Simulation summary

Si(001)-2×1 with adsorbed H on all spectator sites, band of the umbrella of SiH3 bonded to Ge (one mode per cell) at the reacting site after the step SiH3CH3(g) → SiH3* + CH3* (at the two atoms of one dimer (bare Ge and bare Ge)), cell area 2.4 nm² by r2SCAN+rVV10 (remark: the product may have lower forms) => harmonic frequency 856 cm⁻¹, harmonic wavenumber with deuterium substituted for hydrogen 634 cm⁻¹